First-principles data

gaseous Si(SiMe3)F3⁻, doublet, anion of: trifluoro(trimethylsilyl)silane by ωB97X-D3(BJ) (remark: the ion is at best metastable) -> Hirshfeld charge on the central Si atom 0.16 e, Hirshfeld charge on the trimethylsilyl ligand -0.32 e, least positive Hirshfeld charge on one F atom -0.31 e, most positive Hirshfeld charge on one F atom -0.27 e, Hirshfeld spin population on the central Si atom 0.49, Hirshfeld spin population on the trimethylsilyl ligand 0.38
gaseous Si(NHSiMe3)⁻, triplet, anion of: (trimethylsilylamido)silicon by ωB97X-D3(BJ) (remark: a ground state's spin is unsure) -> Hirshfeld charge on the central Si atom -0.56 e, Hirshfeld charge on the trimethylsilylamido ligand -0.44 e, Hirshfeld spin population on the central Si atom 1.7, Hirshfeld spin population on the trimethylsilylamido ligand 0.30
gaseous SiH2(NSi2H6)⁻, singlet, anion of: (disilylamido)dihydridosilicon by ωB97X-D3(BJ) -> Hirshfeld charge on the central Si atom -0.17 e, Hirshfeld charge on each lone H on the central Si -0.15 e, Hirshfeld charge on the disilylamido ligand -0.54 e
gaseous SiF3(OSiH3)⁺, doublet, cation of: trifluoro(siloxy)silane by ωB97X-D3(BJ) -> Hirshfeld charge on the central Si atom 0.75 e, Hirshfeld charge on each F atom -0.14 e, Hirshfeld charge on the siloxo ligand 0.69 e, Hirshfeld spin population on the central Si atom 0.01, Hirshfeld spin population on each F atom 0.00, Hirshfeld spin population on the siloxo ligand 0.99
gaseous Si(SiH3)3⁺, singlet, cation of: tris(silyl)silicon by ωB97X-D3(BJ) -> Hirshfeld charge on the central Si atom 0.34 e, Hirshfeld charge on each silyl ligand 0.22 e
gaseous SiH(OSiH3), name: hydrido(siloxo)silicon by ωB97X-D3(BJ) -> Hirshfeld charge on the central Si atom 0.28 e, Hirshfeld charge on the lone H on the central Si -0.12 e, Hirshfeld charge on the siloxo ligand -0.17 e
gaseous Si(NSi2H6)⁻, triplet, anion of: (disilylamido)silicon by ωB97X-D3(BJ) -> Hirshfeld charge on the central Si atom -0.42 e, Hirshfeld charge on the disilylamido ligand -0.58 e, Hirshfeld spin population on the central Si atom 1.63, Hirshfeld spin population on the disilylamido ligand 0.37
gaseous SiH3(NSi2H6)⁺, doublet, cation of: trisilylamine (TSA) by ωB97X-D3(BJ) -> Hirshfeld charge on the central Si atom 0.47 e, least positive Hirshfeld charge on one lone H on the central Si -0.03 e, most positive Hirshfeld charge on one lone H on the central Si -0.02 e, Hirshfeld charge on the disilylamido ligand 0.60 e, Hirshfeld spin population on the central Si atom 0.04, lowest Hirshfeld spin population on one lone H on the central Si 0.00
gaseous SiMe2(SiH3)⁻, singlet, anion of: dimethyl(silyl)silicon by ωB97X-D3(BJ) -> Hirshfeld charge on the central Si atom -0.21 e, Hirshfeld charge on each methyl ligand -0.24 e, Hirshfeld charge on the silyl ligand -0.31 e
gaseous SiMe2(NHSiMe3), name: dimethyl(trimethylsilylamido)silicon by ωB97X-D3(BJ) -> Hirshfeld charge on the central Si atom 0.28 e, Hirshfeld charge on each methyl ligand -0.09 e, Hirshfeld charge on the trimethylsilylamido ligand -0.11 e, Hirshfeld spin population on the central Si atom 0.70, Hirshfeld spin population on each methyl ligand 0.09, Hirshfeld spin population on the trimethylsilylamido ligand 0.13
gaseous Si(SiH3)⁻, triplet, anion of: (silyl)silicon by ωB97X-D3(BJ) -> Hirshfeld charge on the central Si atom -0.59 e, Hirshfeld charge on the silyl ligand -0.41 e, Hirshfeld spin population on the central Si atom 1.66, Hirshfeld spin population on the silyl ligand 0.34
gaseous SiMe2(OSiH3), name: dimethyl(siloxo)silicon by ωB97X-D3(BJ) -> Hirshfeld charge on the central Si atom 0.34 e, Hirshfeld charge on each methyl ligand -0.07 e, Hirshfeld charge on the siloxo ligand -0.20 e, Hirshfeld spin population on the central Si atom 0.72, Hirshfeld spin population on each methyl ligand 0.09, Hirshfeld spin population on the siloxo ligand 0.09
gaseous Si2H6⁺, doublet, cation of: disilane by ωB97X-D3(BJ) -> Hirshfeld charge on the central Si atom 0.50 e, Hirshfeld charge on each lone H on the central Si 0.00 e, Hirshfeld charge on the silyl ligand 0.50 e, Hirshfeld spin population on the central Si atom 0.42, Hirshfeld spin population on each lone H on the central Si 0.03, Hirshfeld spin population on the silyl ligand 0.50
gaseous Si(SiMe3)Cl3, name: trichloro(trimethylsilyl)silane by ωB97X-D3(BJ) -> Hirshfeld charge on the central Si atom 0.25 e, Hirshfeld charge on the trimethylsilyl ligand 0.11 e, Hirshfeld charge on each Cl atom -0.12 e
gaseous SiH2(OSiMe3)⁻, singlet, anion of: dihydrido(trimethylsiloxo)silicon by ωB97X-D3(BJ) -> Hirshfeld charge on the central Si atom -0.23 e, Hirshfeld charge on each lone H on the central Si -0.16 e, Hirshfeld charge on the trimethylsiloxo ligand -0.45 e
gaseous SiMe2(OSiMe3), name: dimethyl(trimethylsiloxo)silicon by ωB97X-D3(BJ) -> Hirshfeld charge on the central Si atom 0.33 e, Hirshfeld charge on each methyl ligand -0.08 e, Hirshfeld charge on the trimethylsiloxo ligand -0.17 e, Hirshfeld spin population on the central Si atom 0.72, Hirshfeld spin population on each methyl ligand 0.09, Hirshfeld spin population on the trimethylsiloxo ligand 0.09
gaseous SiCl2(OSiMe3), name: dichloro(trimethylsiloxo)silicon by ωB97X-D3(BJ) -> Hirshfeld charge on the central Si atom 0.36 e, Hirshfeld charge on each Cl atom -0.12 e, Hirshfeld charge on the trimethylsiloxo ligand -0.12 e, Hirshfeld spin population on the central Si atom 0.69, Hirshfeld spin population on each Cl atom 0.12, Hirshfeld spin population on the trimethylsiloxo ligand 0.07
gaseous SiMe(SiH3), name: methyl(silyl)silicon by ωB97X-D3(BJ) -> Hirshfeld charge on the central Si atom 0.16 e, Hirshfeld charge on the methyl ligand -0.09 e, Hirshfeld charge on the silyl ligand -0.07 e
gaseous SiCl2(OSiH3)⁺, singlet, cation of: dichloro(siloxo)silicon by ωB97X-D3(BJ) -> Hirshfeld charge on the central Si atom 0.71 e, Hirshfeld charge on each Cl atom 0.10 e, Hirshfeld charge on the siloxo ligand 0.08 e
gaseous SiMe(OSiH3), name: methyl(siloxo)silicon by ωB97X-D3(BJ) -> Hirshfeld charge on the central Si atom 0.29 e, Hirshfeld charge on the methyl ligand -0.11 e, Hirshfeld charge on the siloxo ligand -0.18 e
gaseous SiCl3(OSiMe3), name: trichloro(trimethylsiloxy)silane by ωB97X-D3(BJ) -> Hirshfeld charge on the central Si atom 0.41 e, Hirshfeld charge on each Cl atom -0.10 e, Hirshfeld charge on the trimethylsiloxo ligand -0.11 e